Computed values

[r2SCAN] NbAsP (space group C2/m): formation energy from the elements = -0.68 eV per atom
[r2SCAN] Sc2BN (space group Cmcm): formation energy from the elements = -1.37 eV per atom
[r2SCAN] AuSnSb (space group P213), no spin: formation energy from the elements = -0.10 eV per atom
[r2SCAN] AlBiO3 (space group Cm): formation energy from the elements = -2.27 eV per atom
[r2SCAN] SnCuTb3Se7 (space group P63): formation energy from the elements = -1.50 eV per atom
[PBE] CuZrSi (space group P63/mmc): formation energy from the elements = -0.64 eV per atom
[r2SCAN] FeMoTa2 (space group Fm-3m): formation energy from the elements = -0.09 eV per atom
[r²SCAN+rVV10] SnPbAg2Te3 (space group Pnma): formation energy from the elements = -0.17 eV per atom
[r²SCAN+rVV10] Bi4I3Br (space group Cmc21): formation energy from the elements = -0.38 eV per atom
[r²SCAN+rVV10] NaOH·2H2O (space group Cm): formation energy from the elements = -1.22 eV per atom
[r2SCAN] YLiH2O (space group P4/mbm): formation energy from the elements = -1.56 eV per atom
[r2SCAN] RuLaSi (space group P4/nmm): formation energy from the elements = -0.85 eV per atom
[r2SCAN] KTeO3 (space group Fm-3m): formation energy from the elements = -1.34 eV per atom
[PBE] InCdPt (space group P4/nmm): formation energy from the elements = -0.37 eV per atom
[r²SCAN+rVV10] indium telluride chloride (InTeCl) (space group C2/m): formation energy from the elements = -0.87 eV per atom
[r2SCAN] Al2RhOs (space group P4/mmm): formation energy from the elements = -0.83 eV per atom
[r2SCAN] Zr2NH3 (space group P-3m1): formation energy from the elements = -0.83 eV per atom
[r2SCAN] Ga6S7 (space group P-3m1): formation energy from the elements = -0.76 eV per atom
[r²SCAN+rVV10] RbIBr2 (space group C2/m): formation energy from the elements = -1.04 eV per atom
[r²SCAN+rVV10] AlPdHf4 (space group I422): formation energy from the elements = -0.36 eV per atom
[r2SCAN] Ga3AsS2 (space group P3m1): formation energy from the elements = -0.60 eV per atom
[r2SCAN] Cs3AgCl2 (space group P4/mmm): formation energy from the elements = -1.45 eV per atom
[r2SCAN] AgF (space group Cmcm): formation energy from the elements = -1.15 eV per atom; vs experimental value: AgF (NaCl type, Fm-3m): formation enthalpy = -48.5 kcal/mol, or -1.05 eV/atom (298 K)
[r2SCAN] Sn2In4CdCa (space group P4/mmm): formation energy from the elements = -0.10 eV per atom